Calculated properties

At the harmonic transition-state theory on rev-vdW-DF2 level, the loss of one Br atom from adsorbed SiBrCH3 to the Mo(110) surface, leaving SiCH3* and Br* (remark: this method missed its lab check on barriers; the saddle is mainly another motion than the bond's breaking) shows a log10 k_fwd (s⁻¹) at 200 °C of 11.9, a log10 k_fwd (s⁻¹) at 300 °C of 12.0, a log10 k_fwd (s⁻¹) at 400 °C of 12.0 and a log10 of the reverse rate constant in s⁻¹ at 300 °C, per site at unit coverages of -4.4.
According to harmonic transition-state theory on rev-vdW-DF2, the reaction Ru(C6H6)(tmm)* → Ru(cyclo[CCHCHCHCHCH])(tmm)* + H* on Ru(0001) precovered with 10.1 H per nm² (1.59 nm² cell, tmm: trimethylenemethane) (remark: this method missed its lab check on clean surfaces' barriers; the barrier may be too high, as the path starts above the reactants' lowest state; the search may have missed a lower arrangement of the layer; may be too fast, as any rise to the separated fragments isn't counted) has a log10 k_fwd (s⁻¹) at 200 °C of 6.3, a log10 k_fwd (s⁻¹) at 300 °C of 7.4 and a log10 k_fwd (s⁻¹) at 400 °C of 8.2.
According to harmonic transition-state theory on optB88-vdW//rev-vdW-DF2, the dissociation of adsorbed CH3NCHC(CH2)OH into adsorbed CH3NCHC(CH2)O and H on Ni/Si-terminated NiSi(010) (b < a < c setting) (remark: the same calculation in rev-vdW-DF2 missed its lab check on barriers) has a log10 k_fwd (s⁻¹) at 200 °C of 11.4, a log10 k_fwd (s⁻¹) at 300 °C of 11.7, a log10 k_fwd (s⁻¹) at 400 °C of 12.0, a log10 of the reverse rate constant in s⁻¹ at 300 °C, per site at unit coverages of 2.7 and a log10 of the reactive sticking probability at 300 °C of 0.0.
According to harmonic transition-state theory on r²SCAN+rVV10//rev-vdW-DF2, the reaction cyclo[C(CH3)(CHC(CH3)(O))OSi]* → SiC(CH3)(CHC(CH3)(O))(O)* on Rh(100) (remark: the same calculation in rev-vdW-DF2 missed its lab check on barriers; further bonds break past the saddle) has a log10 k_fwd (s⁻¹) at 200 °C of -10.9, a log10 k_fwd (s⁻¹) at 300 °C of -6.8, a log10 k_fwd (s⁻¹) at 400 °C of -4.0 and a common logarithm of the rate constant of the back reaction in s⁻¹ at 300 °C of 8.7.
At the harmonic transition-state theory on r²SCAN+rVV10//rev-vdW-DF2 level, RuCl2(CO)3* dissociation to RuCl(CO)3* + Cl* on the (100) face of Al-terminated RuAl carrying 3.7 C2H5 per nm² (surface cell area 1.07 nm²) (remark: the same calculation in rev-vdW-DF2 missed its lab check on clean surfaces' barriers; the layer rearranges into a higher form than its reference, and a lower one may exist; may be too fast, as any rise to the separated fragments isn't counted) shows a log10 k_fwd (s⁻¹) at 200 °C of 5.7, a log10 k_fwd (s⁻¹) at 300 °C of 7.0, a log10 k_fwd (s⁻¹) at 400 °C of 7.8 and a log10 of the unblocked reaction probability per gas-surface encounter at 300 °C (no blocking by the layer) of 0.0.
According to harmonic transition-state theory on RPBE//rev-vdW-DF2, the loss of one H atom from adsorbed CHC(O)O to the Ir(100) surface, leaving CC(O)O* and H* has a log10 k_fwd (s⁻¹) at 200 °C of 3.2, a log10 k_fwd (s⁻¹) at 300 °C of 5.0, a log10 k_fwd (s⁻¹) at 400 °C of 6.3 and a log10 of the reverse rate constant in s⁻¹ at 300 °C, per site at unit coverages of 4.5.
At the harmonic transition-state theory on rev-vdW-DF2 level, the elementary step SiH2Cl2* → SiHCl2* + H* on the Si termination of TaSi2(10-12) at 17.7 nm⁻² Ta precoverage (surface cell area 1.53 nm²) (remark: this method missed its lab check on clean surfaces' barriers; the surface itself rearranges; an adsorbed state may be short-lived; it may split as it lands; the layer has a lower arrangement that the search missed; the barrier may be far too high, as the path may not begin at the reactant's lowest pose; the saddle is mainly another motion than the bond's breaking; further bonds break past the saddle) shows a log10 k_fwd (s⁻¹) at 200 °C of -14.8, a log10 k_fwd (s⁻¹) at 300 °C of -9.7 and a log10 k_fwd (s⁻¹) at 400 °C of -6.2.
According to harmonic transition-state theory on rev-vdW-DF2, the formation of ScCl2* and Cl* from ScCl3* on the Al/Sc-terminated Al3Sc(111) slab with C2H5 preadsorbed at a surface density of 5.2 nm⁻² (surface cell area 1.16 nm²) (remark: this method missed its lab check on clean surfaces' barriers; the saddle has no imaginary mode on a rigid slab; the layer rearranges into a higher form than its reference, and a lower one may exist; getting through the layer probably has a higher barrier; may be too fast, as any rise to the separated fragments isn't counted) has a log10 k_fwd (s⁻¹) at 200 °C of 4.9, a log10 k_fwd (s⁻¹) at 300 °C of 6.1, a log10 k_fwd (s⁻¹) at 400 °C of 6.9 and a log10 of the unblocked reaction probability per gas-surface encounter at 300 °C (no blocking by the layer) of -0.7.
According to harmonic transition-state theory on optB88-vdW//rev-vdW-DF2, the reaction Al(N(CH3)2)2* + ZrBr4* → Al(N(CH3)2)2Br* + ZrBr3* on Al-terminated D023-ZrAl3(110) (remark: the same calculation in rev-vdW-DF2 missed its lab check on barriers) has a log10 of the forward rate constant in s⁻¹ at 200 °C, per site at unit coverages of 6.7, a log10 of the forward rate constant in s⁻¹ at 300 °C, per site at unit coverages of 7.8, a log10 of the forward rate constant in s⁻¹ at 400 °C, per site at unit coverages of 8.5 and a log10 of the reverse rate constant in s⁻¹ at 300 °C, per site at unit coverages of 10.5.
According to harmonic transition-state theory on r²SCAN+rVV10//rev-vdW-DF2, the dissociative step Si2Cl6* → 2 SiCl3* on the Si-terminated NiSi2(111) slab precovered to 15.6 Ni nm⁻² (surface cell area 1.15 nm²) (remark: the same calculation in rev-vdW-DF2 missed its lab check on clean surfaces' barriers; only an estimate, as no saddle converged; further bonds break past the saddle) has a log10 k_fwd (s⁻¹) at 200 °C of 9.8, a log10 k_fwd (s⁻¹) at 300 °C of 10.2, a log10 k_fwd (s⁻¹) at 400 °C of 10.5, a log10 of the reverse rate constant in s⁻¹ at 300 °C, per site at unit coverages of -11.8 and a log10 of the reactive sticking probability at 300 °C of 0.0.
According to harmonic transition-state theory on RPBE//rev-vdW-DF2, the reaction Al(C2H5)3Cl* → Al(C2H5)2Cl* + C2H5* on Al-terminated Ni2Al3(10-11) has a log10 k_fwd (s⁻¹) at 200 °C of 9.5, a log10 k_fwd (s⁻¹) at 300 °C of 10.1, a log10 k_fwd (s⁻¹) at 400 °C of 10.5 and a log10 of the reverse rate constant in s⁻¹ at 300 °C, per site at unit coverages of 2.6.
According to harmonic transition-state theory on RPBE//rev-vdW-DF2, the reaction IrCl(CO)3* + H* → Ir(CO)3* + HCl* on Si-terminated IrSi(011) (axes b < a < c) precovered with 10.2 H per nm² (surface cell area 1.57 nm²) (remark: the layer rearranges into a higher form than its reference, and a lower one may exist; only an estimate, as no saddle converged; may be too fast, as any rise to the separated fragments isn't counted) has a log10 of the forward rate constant in s⁻¹ at 200 °C, per site at unit coverages of -0.8, a log10 of the forward rate constant in s⁻¹ at 300 °C, per site at unit coverages of 1.7 and a log10 of the forward rate constant in s⁻¹ at 400 °C, per site at unit coverages of 3.4.
According to harmonic transition-state theory on RPBE//rev-vdW-DF2, the reaction Mo(N(CH3)2)4* → Mo(N(CH3)2)3* + N(CH3)2* on Si-terminated tetragonal MoSi2(112) precovered with 4.8 H per nm² (surface cell area 1.65 nm²) (remark: the saddle has no imaginary mode on a rigid slab; the surface itself rearranges; may be too fast, as any rise to the separated fragments isn't counted) has a log10 k_fwd (s⁻¹) at 200 °C of 9.8, a log10 k_fwd (s⁻¹) at 300 °C of 10.5 and a log10 k_fwd (s⁻¹) at 400 °C of 10.9.
At the harmonic transition-state theory on RPBE//rev-vdW-DF2 level, the fragmentation of surface-bound Al(C2H5)3 into Al(C2H5)2 and C2H5 adsorbates on Al-terminated Al3Ti(110) after preadsorption of 17.9 × 10¹⁴ Ti atoms/cm² (surface cell area 1.4 nm²) (remark: the program warned about an electronic state; an adsorbed state may be short-lived; it may split as it lands; no saddle, and the path may rise further; may be too fast, as any rise to the separated fragments isn't counted) shows a log10 k_fwd (s⁻¹) at 200 °C of 12.7, a log10 k_fwd (s⁻¹) at 300 °C of 12.7 and a log10 k_fwd (s⁻¹) at 400 °C of 12.7.
According to harmonic transition-state theory on rev-vdW-DF2, the reaction CH3CHCH2* → CH3CHCH* + H* on Al/Cu-terminated η2-CuAl(001) (axes b < c < a) (remark: this method missed its lab check on barriers) has a log10 k_fwd (s⁻¹) at 200 °C of 1.5, a log10 k_fwd (s⁻¹) at 300 °C of 3.6, a log10 k_fwd (s⁻¹) at 400 °C of 5.1, a log10 of the reverse rate constant in s⁻¹ at 300 °C, per site at unit coverages of 8.1 and a log10 of the reactive sticking probability at 300 °C of -3.2.
According to harmonic transition-state theory on r²SCAN+rVV10//rev-vdW-DF2, the reaction Ni(cyclo[CCHCHCHCH])(Cp)* → Ni(Cp)* + cyclo[CCHCHCHCH]* on Ni(111) (remark: the same calculation in rev-vdW-DF2 missed its lab check on barriers; an adsorbate's ring lies on the surface, and has nearly left its metal; no saddle, and the path may rise further) has a log10 k_fwd (s⁻¹) at 200 °C of 4.3, a log10 k_fwd (s⁻¹) at 300 °C of 5.7 and a log10 k_fwd (s⁻¹) at 400 °C of 6.7.
According to harmonic transition-state theory on optB88-vdW//rev-vdW-DF2, the reaction Cu(hfac)(vtms)* + H* → Cu(vtms)* + Hhfac* on Al-terminated θ-CuAl2(001) precovered with 13.7 H per nm² (1.83 nm² cell, Hhfac: hexafluoroacetylacetone (enol), hfac: hexafluoroacetylacetonate, vtms: vinyltrimethylsilane, SiC5H12) (remark: the same calculation in rev-vdW-DF2 missed its lab check on clean surfaces' barriers; the surface itself rearranges; the layer rearranges into a higher form than its reference, and a lower one may exist; it may split as it lands; may include a further rebuilding of the surface; may be too fast, as any rise to the separated fragments isn't counted) has a log10 of the forward rate constant in s⁻¹ at 200 °C, per site at unit coverages of -7.7, a log10 of the forward rate constant in s⁻¹ at 300 °C, per site at unit coverages of -3.9 and a log10 of the forward rate constant in s⁻¹ at 400 °C, per site at unit coverages of -1.3.
According to harmonic transition-state theory on rev-vdW-DF2, the reaction SiH3N(CH3)2* → N(CH3)2* + SiH3* on Co/Si-terminated CoSi(100) precovered with 1.9 (EtCp) per nm² (surface cell area 1.56 nm²) (remark: this method missed its lab check on clean surfaces' barriers; an adsorbed state may be short-lived; it may split as it lands; only an estimate, as no saddle converged; may be too fast, as any rise to the separated fragments isn't counted) has a log10 k_fwd (s⁻¹) at 200 °C of 5.1, a log10 k_fwd (s⁻¹) at 300 °C of 6.6 and a log10 k_fwd (s⁻¹) at 400 °C of 7.6.
According to harmonic transition-state theory on optB88-vdW//rev-vdW-DF2, surface dissociation of PtO(cod)* into PtO* and cod* on Pt(111) (cod: 1,5-cyclooctadiene) (remark: the same calculation in rev-vdW-DF2 missed its lab check on barriers; a much lower path may exist; DFT didn't follow the whole path) has a log10 k_fwd (s⁻¹) at 200 °C of -5.4, a log10 k_fwd (s⁻¹) at 300 °C of -2.3, a log10 k_fwd (s⁻¹) at 400 °C of 0.0 and a log10 of the reverse rate constant in s⁻¹ at 300 °C, per site at unit coverages of 2.9.
According to harmonic transition-state theory on rev-vdW-DF2, CoH(PF3)4* → CoH(PF3)3* + PF3* on Si-terminated CoSi2(111) with 4.0 CH3 nm⁻² preadsorbed (surface cell area 1.49 nm²) (remark: this method missed its lab check on clean surfaces' barriers; the barrier may be too high, as the path starts above the reactants' lowest state; the layer rearranges into a higher form than its reference, and a lower one may exist; may be too fast, as any rise to the separated fragments isn't counted) has a log10 k_fwd (s⁻¹) at 200 °C of -5.5, a log10 k_fwd (s⁻¹) at 300 °C of -2.2, a log10 k_fwd (s⁻¹) at 400 °C of 0.2 and a log10 of the unblocked reaction probability per gas-surface encounter at 300 °C (no blocking by the layer) of -16.0.
At the harmonic transition-state theory on optB88-vdW//rev-vdW-DF2 level, the reaction Al(Me-amd)(C2H5)2* → Al(C2H5)2* + Me-amd* on Al-terminated NiAl(100) (Me-amd: N,N'-dimethylacetamidinate) (remark: the same calculation in rev-vdW-DF2 missed its lab check on barriers; a bond is so stretched that an adsorbate may be little more than its pieces) shows a log10 k_fwd (s⁻¹) at 200 °C of 5.5, a log10 k_fwd (s⁻¹) at 300 °C of 6.9 and a log10 k_fwd (s⁻¹) at 400 °C of 7.9.
According to harmonic transition-state theory on RPBE//rev-vdW-DF2, SiBr3Cl* → SiBr2Cl* + Br* on the Sc/Si-terminated ScSi(010) surface (lattice constants c < a < b) (remark: it probably has a faster way to split; the saddle is mainly another motion than the bond's breaking) has a log10 k_fwd (s⁻¹) at 200 °C of 12.3, a log10 k_fwd (s⁻¹) at 300 °C of 12.3, a log10 k_fwd (s⁻¹) at 400 °C of 12.3, a log10 of the reverse rate constant in s⁻¹ at 300 °C, per site at unit coverages of -1.0 and a log10 of the reactive sticking probability at 300 °C of 0.0.
At the harmonic transition-state theory on r²SCAN+rVV10//rev-vdW-DF2 level, the reaction Hf(CH3)2Cp2* → Hf(CH3)Cp2* + CH3* on Si-terminated HfSi(210) (axes b < c < a) (remark: the same calculation in rev-vdW-DF2 missed its lab check on barriers; the barrier may be too low, as DFT didn't follow the whole path) shows a log10 k_fwd (s⁻¹) at 200 °C of 3.7, a log10 k_fwd (s⁻¹) at 300 °C of 5.1, a log10 k_fwd (s⁻¹) at 400 °C of 6.0, a log10 of the reverse rate constant in s⁻¹ at 300 °C, per site at unit coverages of 3.0 and a log10 of the reactive sticking probability at 300 °C of -1.2.
At the harmonic transition-state theory on r²SCAN+rVV10//rev-vdW-DF2 level, the elementary step Si2H6* → SiH3SiH2* + H* on the Si-terminated (10-12) surface of NbSi2 at a preadsorbed Si coverage of 13.7 nm⁻² (surface cell area 1.53 nm²) (remark: the same calculation in rev-vdW-DF2 missed its lab check on clean surfaces' barriers; the layer has a lower arrangement that the search missed) shows a log10 k_fwd (s⁻¹) at 200 °C of 6.1, a log10 k_fwd (s⁻¹) at 300 °C of 7.1, a log10 k_fwd (s⁻¹) at 400 °C of 7.7, a log10 of the reverse rate constant in s⁻¹ at 300 °C, per site at unit coverages of -1.9 and a log10 of the reactive sticking probability at 300 °C of -4.6.
At the harmonic transition-state theory on rev-vdW-DF2 level, the reaction Hf(NH2)CpCl2* + H* → Hf(NH2)CpCl* + HCl* on Hf/N-terminated HfN(100) (remark: this method missed its lab check on barriers; freeing the products takes more than this barrier; only an estimate, as no saddle converged; a reactant or product has no intact minimum) shows a log10 of the forward rate constant in s⁻¹ at 200 °C, per site at unit coverages of -9.8, a log10 of the forward rate constant in s⁻¹ at 300 °C, per site at unit coverages of -5.7 and a log10 of the forward rate constant in s⁻¹ at 400 °C, per site at unit coverages of -2.8.
According to harmonic transition-state theory on RPBE//rev-vdW-DF2, the reaction AlH3(N(CH3)3)* → AlH2(N(CH3)3)* + H* on Al-terminated Al3Ta(110) precovered with 7.2 Cl per nm² (1.4 nm² cell) (remark: the surface itself rearranges; an adsorbed state may be short-lived; the layer has a lower arrangement that the search missed; may include a further rebuilding of the surface; may be too fast, as any rise to the separated fragments isn't counted) has a log10 k_fwd (s⁻¹) at 200 °C of 10.9, a log10 k_fwd (s⁻¹) at 300 °C of 11.2 and a log10 k_fwd (s⁻¹) at 400 °C of 11.4.
According to harmonic transition-state theory on rev-vdW-DF2, on-surface decomposition of Ti(CH3CH(CH3)O)3* to Ti(CH3CH(CH3)O)2* and CH3CH(CH3)O* on Si/Ti-terminated Ti5Si3(0001) (remark: this method missed its lab check on barriers; the program warned about an electronic state) has a log10 k_fwd (s⁻¹) at 200 °C of 7.4, a log10 k_fwd (s⁻¹) at 300 °C of 8.4, a log10 k_fwd (s⁻¹) at 400 °C of 9.1 and a log10 of the reverse rate constant in s⁻¹ at 300 °C, per site at unit coverages of 1.6.